Computed values

We ran r2SCAN+rVV10 on HgSb2 in Cmcm, No. 63 and found that its mean atoms-in-molecules (AIM) charge on Hg is -0.12 e and its mean atoms-in-molecules (AIM) charge on Sb is 0.06 e.
We ran r2SCAN+rVV10 on Cs2KYCl6 in P21/c and found that its mean atoms-in-molecules (AIM) charge on Cs is 0.88 e, its mean atoms-in-molecules (AIM) charge on K is 0.85 e, its mean atoms-in-molecules (AIM) charge on Y is 2.18 e and its mean atoms-in-molecules (AIM) charge on Cl is -0.80 e.
When ErAg2In in Fm-3m is calculated with r2SCAN, the mean atoms-in-molecules (AIM) charge on Er is 1.58 e, the mean atoms-in-molecules (AIM) charge on Ag is -0.75 e and the mean atoms-in-molecules (AIM) charge on In is -0.08 e.
When Sr3RhTiO7 in I4mm, No. 107 is calculated with r2SCAN, the mean atoms-in-molecules (AIM) charge on Sr is 1.61 e, the mean atoms-in-molecules (AIM) charge on Rh is 1.64 e, the mean atoms-in-molecules (AIM) charge on Ti is 2.32 e and the mean atoms-in-molecules (AIM) charge on O is -1.26 e.
We ran r2SCAN on NbPt6Cu5 in Cmmm and found that its mean atoms-in-molecules (AIM) charge on Nb is 1.72 e, its mean atoms-in-molecules (AIM) charge on Pt is -0.57 e and its mean atoms-in-molecules (AIM) charge on Cu is 0.34 e.
We ran r2SCAN+rVV10 on C7H6BrN5 in P-1, No. 2 and found that its mean atoms-in-molecules (AIM) charge on C is 0.34 e, its mean atoms-in-molecules (AIM) charge on H is 0.11 e, its mean atoms-in-molecules (AIM) charge on N is -0.60 e and its mean atoms-in-molecules (AIM) charge on Br is -0.08 e.
We ran r2SCAN+U on FeSeO4 in Pnma and found that its mean atoms-in-molecules (AIM) charge on Fe is 1.57 e, its mean atoms-in-molecules (AIM) charge on Se is 3.00 e and its mean atoms-in-molecules (AIM) charge on O is -1.14 e.
When TlCuZn2Br6 in C2/c, No. 15 is calculated with r2SCAN+rVV10, the mean atoms-in-molecules (AIM) charge on Tl is 0.73 e, the mean atoms-in-molecules (AIM) charge on Cu is 0.55 e, the mean atoms-in-molecules (AIM) charge on Zn is 1.02 e and the mean atoms-in-molecules (AIM) charge on Br is -0.55 e.
We ran r2SCAN on Sc2CuAl in Fm-3m, No. 225 and found that its mean atoms-in-molecules (AIM) charge on Sc is 1.43 e, its mean atoms-in-molecules (AIM) charge on Cu is -1.32 e and its mean atoms-in-molecules (AIM) charge on Al is -1.54 e.
When Rb3NbBr8 in P63mc, No. 186 is calculated with r2SCAN+rVV10, the mean atoms-in-molecules (AIM) charge on Rb is 0.86 e, the mean atoms-in-molecules (AIM) charge on Nb is 2.17 e and the mean atoms-in-molecules (AIM) charge on Br is -0.59 e.
We ran r2SCAN+rVV10 on AsSeS in C2/m, No. 12 and found that its mean atoms-in-molecules (AIM) charge on As is 0.69 e, its mean atoms-in-molecules (AIM) charge on Se is -0.41 e and its mean atoms-in-molecules (AIM) charge on S is -0.28 e.
We ran r2SCAN on Ga2SbP in I-42d and found that its mean atoms-in-molecules (AIM) charge on Ga is 0.64 e, its mean atoms-in-molecules (AIM) charge on Sb is -0.41 e and its mean atoms-in-molecules (AIM) charge on P is -0.88 e.